Computed values

| crystal | symmetry | case | theory | result |
|---|---|---|---|---|
| hexagonal Co2Ga3RhZr3 | P-62m, no. 189 | - | DFT-PBEsol | C33 178.6 GPa; C44 85.58 GPa; polycrystalline Poisson's ratio ν (Hill average) 0.334; polycrystalline P-wave velocity 5.427 km/s; polycrystalline transverse sound velocity 2.711 km/s; Θ_D (elastic) 362.7 K |
| Ca6O5F | C2/m | (010) surface, 5.1 Å film | r²SCAN+D3(BJ) | density of states N(E) averaged over approximately E_F ± 0.2 eV 0.262 states/eV per atom |